Simulation summary

underdense amorphous InGaZnO4 of density 5.24 g/cm³, O atom (bonded to 1 In, 1 Ga and 1 Zn; 3.53 Å from the defect) at interstitial H (charge -1; as H on metal; nearest metals Zn at 1.6 Å, Zn at 1.7 Å, In at 3.3 Å, Zn at 3.4 Å and Zn at 3.4 Å) by r2SCAN meta-GGA (remark: not checked against measurements; a learned potential made the glass; usually not the lowest form at this charge; without the cell's charged background, about 0.2 eV higher per unit of positive charge; with the core hole its sign may differ) => ΔE_B(O 1s, initial state) with respect to the pristine-film O average -0.49 eV, change in the atom's initial-state O 1s binding energy on introducing the defect -0.33 eV